Crystal; Case; Theory; Remark; Φ_(surface+adsorbate) [eV]
bare (0001)-oriented ruthenium surface; reacted B2H6 (split into B2H5 (on Ru) and H (on Ru)), coverage 0.99 per nm²; r2SCAN on r2SCAN+rVV10 geometries; other products may be lower; 4.83
clean CoSi2(111) with the surface stacking sequence Si/Co/Si; reacted COS (split into CO (on Co) and S (on Co and Si)), coverage 0.91 per nm²; r2SCAN on r2SCAN+rVV10 geometries; other products may be lower; 5.39
bare NiSi(010), in the setting Pnma, whose b is the shortest axis; intact adsorbed pyridine, coverage 0.89 per nm²; r2SCAN on r2SCAN+rVV10 geometries; "the thin slab distorts; the surface is metastable, as it has a lower form"; 3.93
bare Co(0001); intact adsorbed hexafluorobutadiene, coverage 1.19 per nm²; r2SCAN on r2SCAN+rVV10 geometries; -; 5.24